orthorhombic MnNi5 (space group No. 65), applied [100]–[010] shear of +3.38% by DFT (PBEsol) => D(E) averaged from about 0.2 eV below to about 0.2 eV above EF 1.172 states/eV per atom, spin polarization near the Fermi level -18.83 %, largest local spin magnetic moment μ_spin 3.030 μ_B, elastic strain energy 5.615 meV/atom, shear component of the stress tensor 4.992 GPa
La2PdZnAs2O2 (space group P-4m2) by HSEsol+SOC => D(E) averaged from about 0.2 eV below to about 0.2 eV above EF 0.323 states/eV per atom
hexagonal Zr3Ti3Ge2P (space group No. 189) by LDA (VWN) => D(E) averaged from about 0.2 eV below to about 0.2 eV above EF 0.375 states/eV per atom
Zr2BS (space group P63/mmc) by r2SCAN meta-GGA => D(E) averaged from about 0.2 eV below to about 0.2 eV above EF 0.399 states/eV per atom
NbIr (space group P4/mmm), -1% uniaxial strain along [100] by OFR2 => D(E) averaged from about 0.2 eV below to about 0.2 eV above EF 0.809 states/eV per atom, average Fermi velocity 6.240 10⁵ m/s, elastic strain energy 2.040 meV/atom, uniaxial normal stress (compression negative) -3.871 GPa
trigonal SnZrSe3Te (space group No. 156) by HSE06 hybrid DFT => D(E) averaged from about 0.2 eV below to about 0.2 eV above EF 0.065 states/eV per atom
CuO (space group R3m) by DFT (PBEsol) => D(E) averaged from about 0.2 eV below to about 0.2 eV above EF 1.157 states/eV per atom
cubic RuAuZnSn (space group No. 216) by DFT (PBEsol) => D(E) averaged from about 0.2 eV below to about 0.2 eV above EF 0.742 states/eV per atom, average Fermi velocity 4.586 10⁵ m/s
B4NP2Sb (space group P3m1) by DFT-LDA => D(E) averaged from about 0.2 eV below to about 0.2 eV above EF 0.117 states/eV per atom
ZrTiSnTe6 (space group P3m1) by r2SCAN+rVV10 => D(E) averaged from about 0.2 eV below to about 0.2 eV above EF 0.344 states/eV per atom
Ta2NbV2N5 (space group P3m1) by r2SCAN meta-GGA => D(E) averaged from about 0.2 eV below to about 0.2 eV above EF 0.063 states/eV per atom
tetragonal NbPt2 (space group No. 139) by WC => D(E) averaged from about 0.2 eV below to about 0.2 eV above EF 0.486 states/eV per atom, average Fermi velocity 4.608 10⁵ m/s